Computed values

[ωB97M-V//ωB97X-D3(BJ)] reaction SnHI₂(g) → SnHI(g) + I(g) (remark: not checked against measurements): bond dissociation energy at 0 K = 1.29 eV
[r2SCAN meta-GGA] layered hexagonal (held flat) GaN with Gd on 16.7% of the cation sites, clamped to the wurtzite phase's (0001) plane at +3% biaxial strain, one quasi-random Ga40Gd8N48 cell (remark: not checked against measurements): relative energy (wurtzite film = 0) = 340.2 meV per formula unit
[rev-vdW-DF2//r2SCAN+rVV10] bare W(110), reaction PhCOOH → C7H5O2* + H* (by O-H scission; PhCOOH = benzoic acid), 1.13 nm² cell (remark: r2SCAN+rVV10 missed its lab check on barriers): Ea from the adsorbed state = 0.38 eV, apparent activation energy relative to the separated reactants = -3.38 eV
[r2SCAN+rVV10] freestanding (111)-oriented HfO₂ thin film 8 cation layers thick, cut from the ferroelectric orthorhombic Pca2_1 phase, polar axis along c, clean surfaces (remark: not checked against measurements): ECoN in cation layer 1 (numbered from the positive face of the polarization) = 5.6, ECoN in cation layer 2 (numbered from the positive face of the polarization) = 6.7, ECoN in cation layer 3 (numbered from the positive face of the polarization) = 6.6, ECoN in cation layer 4 (numbered from the positive face of the polarization) = 6.6, ECoN in cation layer 5 (numbered from the positive face of the polarization) = 6.6, ECoN in cation layer 6 (numbered from the positive face of the polarization) = 6.6
[RPBE + a Boltzmann size-effect model] Li₂IrIn (F4̄3m), orientation-averaged, single crystal, diffuse surface scattering (p = 0) (remark: not checked against measurements; its bulk resistivity comes from a calculation that missed its lab check): line resistivity at 295 K (5 nm CD, aspect ratio 1) = 31.9 μΩ·cm, line resistivity at 295 K (10 nm CD, aspect ratio 1) = 20.2 μΩ·cm, line resistivity at 295 K (20 nm CD, aspect ratio 1) = 14.2 μΩ·cm, line resistivity at 295 K (50 nm CD, aspect ratio 1) = 10.7 μΩ·cm
[ωB97M(2) with measured sublimation enthalpies] reaction MoF5(g) + 5/2 chd(g) → Mo(s) + 5/2 C6H6(g) + 5 HF(g), chd: 1,3-cyclohexadiene (remark: the same calculation in ωB97M-V missed its lab check): reaction enthalpy ΔH at T = 298 K = -1.07 eV
[transition-state theory on optB88-vdW//r2SCAN+rVV10] a-Al₂O₃ with an OH site density of 7.2 sites/nm², reaction PhPO3H2 → C6H6O3P* + H* (by O-H scission; PhPO3H2 = phenylphosphonic acid), 1.11 nm² surface unit cell, gas-phase pressure of 10 Pa (remark: r2SCAN+rVV10 missed its lab check on sticking probabilities; a lower path may exist; includes a surface proton's move; one patch of a glass that a learned potential made; other bonds change too; the product can fall back, so it assumes a further step that takes 1 s; the slab has a lower form; with estimated vibrations): log10 of the site-normalized net reaction rate in s⁻¹ at 150 °C, with competing channels neglected = 0.8, log10 of the site-normalized net reaction rate in s⁻¹ at 250 °C, with competing channels neglected = 0.9, log10 of the site-normalized net reaction rate in s⁻¹ at 350 °C, with competing channels neglected = 0.9, log10 of the site-normalized net reaction rate in s⁻¹ at 450 °C, with competing channels neglected = 0.9
[B2GP-PLYP-D3(BJ)//ωB97X-D3(BJ)] cleavage of the Ru(CO)(PF₃)–CO bond in gas-phase Ru(CO)₂(PF₃) (remark: not checked against measurements; a ground state's spin is unsure): bond dissociation energy at 0 K = 1.78 eV